Simulation summary

| Compound | Functional | Remark | Result |
|---|---|---|---|
| NaNbO3/LaAlO3 heterojunction, coherently strained to (001)-oriented LaAlO3 | a dielectric-dependent hybrid + SOC | - | ΔEv (NaNbO3 relative to LaAlO3) -0.0846 eV; calculated bandgap of NaNbO3 3.53 eV; calculated bandgap of LaAlO3 5.68 eV |
| β-Al0.5In0.25Ga1.25O3/β-Al1.5Ga0.5O3 on β-Al0.75Ga1.25O3(−201) | a dielectric-dependent hybrid + SOC | this method failed a lab check: barrier for holes | ΔEv (β-Al0.5In0.25Ga1.25O3 relative to β-Al1.5Ga0.5O3) 0.606 eV |
| Ga0.8125Al0.1875N/AlN heterojunction, coherently strained to (10−10)-oriented Al0.75Ga0.25N | HSE06 + SOC | this method failed a lab check: barrier for holes | ΔEv (Ga0.8125Al0.1875N relative to AlN) 0.754 eV |
| Hg0.5Zn0.5Se/In0.6875Al0.3125P on In0.25Ga0.75As(110) | HSE06 + SOC | - | ΔEv (Hg0.5Zn0.5Se relative to In0.6875Al0.3125P) 0.207 eV; calculated bandgap of Hg0.5Zn0.5Se 0.827 eV; calculated bandgap of In0.6875Al0.3125P 2.08 eV |